First-principles data

Q: What does DFT (LDA) give for cubic strontium calcium oxide (Sr₃CaO₄) (space group Pm-3m)?
A: The electron band mass is 0.49 m_e.

Q: What does mBEEF give for tetragonal LiSr₄Ta₂NbO₁₂ (space group I4/mmm)?
A: The electron band mass is 0.94 m_e.

Task: estimate the r2SCAN+D3(BJ)-ATM+SOC result for a two-dimensional structure of monoclinic W₂S₃Te (space group P2/m) (1 layer thick).
Answer: electron band mass 0.48 m_e

Q: What does DFT-PBEsol give for orthorhombic ZnSiO₃ (zinc metasilicate) (space group Pnma)?
A: The electron band mass is 0.32 m_e.

Q: What does DFT-r2SCAN give for a two-dimensional structure of triclinic C₃NH₅Br (space group P-1) (2-layer)?
A: The electron band mass is 2.36 m_e.

Task: estimate the mBEEF result for Fr2Zn2Te3 (space group C2/m).
Answer: electron band mass 0.38 m_e

Task: estimate the DFT-PBEsol result for Na2TaNbO6 (space group R3).
Answer: electron band mass 0.65 m_e

Task: estimate the PBEsol+D3 result for orthorhombic Li₂PbS₂Se (space group Cmc2₁) (remark: doubtful).
Answer: electron band mass 0.72 m_e

Q: What does DFT-PBEsol give for hexagonal barium strontium calcium oxide (Ba₃Sr₂CaO₆) (space group P-62m)?
A: The electron band mass is 0.63 m_e.

Q: What does rVV10 give for monoclinic zirconium platinum sulfide (ZrPt₂S₆) (space group C2/m)?
A: The electron band mass is 0.81 m_e.

Task: estimate the DFT (LDA) result for triclinic yttrium scandium aluminum oxide (Y₁₆Sc₃Al₅O₃₆) (space group P1).
Answer: electron band mass 0.61 m_e

Task: estimate the DFT-PBEsol result for orthorhombic Ag₂HgSeI₂ (space group Cmc2₁).
Answer: electron band mass 0.20 m_e

Task: estimate the DFT-r2SCAN result for monoclinic Sr₄Al₂Ge₂AsP (space group Pm).
Answer: electron band mass 0.43 m_e

Task: estimate the rev-vdW-DF2 result for GeSSe (space group P21/c).
Answer: electron band mass 0.53 m_e

Task: estimate the DFT (LDA) result for tetragonal BeZnCuGaS₄ (space group I-4).
Answer: electron band mass 0.21 m_e

Q: What does DFT-PBEsol give for orthorhombic BeZn₃Te₂S₂ (space group Cmm2)?
A: The electron band mass is 0.20 m_e.